DFT-r2SCAN run on hexagonal Mg₅Pd₃ in P-62m finished: E_form = -0.54 eV atom⁻¹
r²SCAN+rVV10 run on monoclinic PtGa₂Br₈ in C2/m finished: E_form = -0.73 eV atom⁻¹
r²SCAN+rVV10 run on orthorhombic Cs₂PtPo₂ in Immm finished: E_form = -0.79 eV atom⁻¹
r²SCAN+rVV10 run on Y3RuSe in P21/m finished: E_form = -0.91 eV atom⁻¹
r²SCAN+rVV10 run on monoclinic Rb₂LiLaBr₆ in P2₁/c finished: E_form = -2.06 eV atom⁻¹
DFT-r2SCAN run on monoclinic LaY₅Se₆ in C2/m finished: E_form = -2.04 eV atom⁻¹
DFT-r2SCAN run on orthorhombic Ba₃Zn₃In₂ in Cmcm finished: E_form = -0.35 eV atom⁻¹
r²SCAN+rVV10 run on tetragonal KCmTe₄ in P4/nbm finished: E_form = -1.06 eV atom⁻¹
r²SCAN+U run on monoclinic CaYMo₂O₆ in Pm finished: E_form = -2.79 eV atom⁻¹
r²SCAN+rVV10 run on rhombohedral Y₈Ge₃CTe₄ in R-3m finished: E_form = -1.31 eV atom⁻¹
DFT-r2SCAN run on hexagonal Ti₂IrGa₃ in P6₃/mmc finished: E_form = -0.66 eV atom⁻¹
DFT-r2SCAN run on tetragonal CrRh₃Ir₁₂ in P4/mmm finished: E_form = -0.07 eV atom⁻¹
DFT-r2SCAN run on orthorhombic La₂CoIr in Amm2 finished: E_form = -0.35 eV atom⁻¹
DFT-r2SCAN run on trigonal K₂CoAgH₆ in P-3m1 finished: E_form = -0.21 eV atom⁻¹
DFT-r2SCAN run on Sc2HfIr3 in P4/mmm finished: E_form = -1.08 eV atom⁻¹
DFT-r2SCAN run on tetragonal YCu₄Al₈ in I4/mmm finished: E_form = -0.34 eV atom⁻¹
DFT-r2SCAN run on Sr2AlGe3 in Pnma finished: E_form = -0.58 eV atom⁻¹
DFT-r2SCAN run on monoclinic CaCuCrSe₃ in P2₁/m finished: E_form = -1.12 eV atom⁻¹
DFT-r2SCAN run on monoclinic Sr₃CaAu₂ in C2/m finished: E_form = -0.56 eV atom⁻¹
r²SCAN+U+rVV10 run on monoclinic KCuVBr₅ in C2/c finished: E_form = -1.08 eV atom⁻¹
DFT-r2SCAN run on cubic Ce₃Ni₆Si₂ in Im-3m finished: E_form = -0.55 eV atom⁻¹
DFT-r2SCAN run on Sr2PdGa3 in Pmm2 finished: E_form = -0.62 eV atom⁻¹
DFT-r2SCAN run on monoclinic Li₃Mn₂HfSe₆ in C2/m finished: E_form = -1.24 eV atom⁻¹
r²SCAN+rVV10 run on TlBr3 in R-3 finished: E_form = -0.58 eV atom⁻¹ [experiment: TlBr3 (phase not stated): formation enthalpy -59 kcal/mol (298 K)]